Q: What does transition-state theory on RPBE//r2SCAN+rVV10 give for the reaction O-Co(iPr-amd)* + NH3 → O-Co(NH2)* + HiPr-amd (co-reactant's ligand exchange; following O-H* + Co(iPr-amd)2 → O-Co(iPr-amd)* + HiPr-amd; the grafted Co is bonded to one O and one OH of the surface; iPr-amd = N,N'-diisopropylacetamidinato) on α-cristobalite SiO₂(101) with 4.9 single Si-OH groups per nm² (1.63 nm² cell) (remark: r2SCAN+rVV10 missed its lab check on barriers; a barrierless path may exist; the reference surface isn't in its lowest form; the reference surface relaxed to a lower form)?
A: The base-10 logarithm of the rate constant (s⁻¹) at 400 °C, with the adsorbed state as the initial state is 8.7.